PBEsol predicts that orthorhombic lanthanum yttrium oxide has a ΔEf of -3.6 eV/atom.
EAM (force field) gives monoclinic Cu5FeAg10 (Cm) (near configuration) a pair interaction energy (negative = attractive) of -0.012 eV.
vdW-DF3-opt2 gives triclinic Sc6P2S3O (P-1) an electronic DOS in a window of about ±0.4 eV centered on the Fermi energy of 0.409 states/eV per atom.
HSE06 gives bismuth incorporated on the tin sublattice in monoclinic ZrSn2F8 (C2/m) (site fraction 1/6) (remark: doubtful: differences from other cells or methods may come from unequal k-meshes, smearings or other settings) a largest on-site spin moment of 0.241 μB.
HISS gives tetragonal InRu4Sc5(101) (P4/mmm) (12.6 Å thick film) an electronic DOS in a window of about ±0.2 eV centered on the Fermi energy of 0.456 states/eV per atom.
MACE-MPA-0 (machine-learned potential) predicts that selenium incorporated on the phosphorus sublattice (next to 1 Al and 3 Ga) in trigonal AlGa2BP4 (P3m1) (site fraction 1/16) has a substitution energy of 0.0 eV.
TASK gives monoclinic potassium chromite (KCrO2) (C2/m) a theoretical largest gap near EF of 2.496 eV and a theoretical E_LUMO − E_HOMO of 2.496 eV.
r²SCAN gives cubic AlNaFr2Cl6(110) (Fm-3m) (14.6 Å thick film) a valence band maximum below the vacuum level of 6.8 eV.
AM05 gives neutral indium on the gold site (8-fold site) in trigonal In2Zn2Au4Ca3 (P-3m1) (33-atom cell, μi = μi(pure element)) (remark: doubtful: it includes the strain energy of another functional's geometry) a defect formation enthalpy ΔHf of 0.7 eV.
SOGGA gives a neutral carbon monovacancy in orthorhombic Ti6CO2 (Pnnm) (36 atoms per supercell) an electronic DOS in a window of about ±0.4 eV centered on the Fermi energy of 0.736 states/eV per atom.
AM05 gives germanium incorporated on the cobalt sublattice in L21 SnCo2Mn (25% Ge substitution) (remark: doubtful: the cells may differ in a second way, such as a distortion that only some of them made, so their differences needn't come from the stated change) an electronic DOS in a window of about ±0.4 eV centered on the Fermi energy of 0.836 states/eV per atom, a spin polarization near EF of -19.24 %, a total spin moment per cell of 8.863 μB and a largest on-site spin moment of 3.060 μB.
r²SCAN+D3(BJ) gives tellurium incorporated on the gallium sublattice in zinc blende gallium arsenide (site fraction 1/27) (remark: doubtful) a substitution energy of 3.8 eV.